Task: estimate the r2SCAN+rVV10 result for GdSBr in Pmmn, #59.
Answer: calculated density 5.02 g/cm³, decomposition energy (negative if stable) 27 meV per atom and cohesion energy 5.20 eV atom⁻¹
Experimentally, GdSBr (monoclinic, P21/c) has a density of 5.62 g/cm³ (X-ray density).

Task: estimate the r2SCAN+rVV10 result for Sc5Sn4O8F7 in P1, #1.
Answer: heat of formation -3.17 eV atom⁻¹

Task: estimate the r2SCAN+D4 result for CdCl2 in P-31m, #162.
Answer: magnetic moment 0.00 μB per atom

Task: estimate the r2SCAN+D4 result for ScSBr in Pmmn, #59.
Answer: heat of formation -2.12 eV atom⁻¹

Q: What does HSE06 give for spinel MgIn2O4 in Fd-3m?
A: The calculated band-gap energy is 3.54 eV.

Task: estimate the r2SCAN result for Co2TiSi in Fm-3m, #225.
Answer: calculated density 6.90 g/cm³, decomposition energy (negative if stable) -98 meV per atom, cohesion energy 5.39 eV atom⁻¹ and electronic density of states at the Fermi level N(EF) 0.20 per eV per atom

Task: estimate the PBE result for the dimer structure with HO–Si(O)–Si–Br bonding.
Answer: combined strain and steric hindrance energy 0.78 eV per dimer and IP 5.46 eV

Q: What does VASP (PBEsol with hybrid band edges) give for SnSe:Na ([Na] = 10^17.5 cm⁻³, growth temperature 700 °C, anion share 1)?
A: The log10 of the hole concentration in cm⁻³ is 19.75, the compensating charge density (log10 of the value in cm⁻³) is 15.94 and the supersaturation in energy terms is -0.752 eV.

Q: What does r2SCAN give for BeAl2O4 in P-3m1?
A: The calculated density is 3.68 g/cm³, the decomposition energy (negative if stable) is 60 meV per atom and the cohesion energy is 6.36 eV atom⁻¹.
Measurements on BeAl2O4 (chrysoberyl, Pnma) find a density of 3.76 g/cm³ (298 K).

Q: What does DD-RSH-CAM with spin-orbit coupling give for TlBiCl6 in C2/m, #12?
A: The calculated band-gap energy is 2.98 eV.

Task: estimate the r2SCAN result for HfO2: monoclinic HfO2 with 1 O and 3 H added, in charge state −1, structure 81a263.
Answer: relative energy (starting structure = 0) -3.26 eV

Task: estimate the rev-vdW-DF2 result for Ti2CF2 in R-3m, #166.
Answer: heat of formation -2.30 eV atom⁻¹

Q: What does r2SCAN give for PrBiO3 in P3m1, #156?
A: The calculated density is 8.34 g/cm³.

Task: estimate the r2SCAN result for Pd5CdP in P4/mmm, #123.
Answer: volume per atom 15.5 Å³/atom

Q: What does r2SCAN+rVV10 give for the (11-20) GaAlSe2 surface in R3m, #160?
A: The ionisation energy I at the semilocal level is 4.95 eV and the electron affinity (semilocal DFT) is 3.57 eV.

Task: estimate the r2SCAN result for K2MgAs2O7 in P-421m.
Answer: volume per atom 16.3 Å³/atom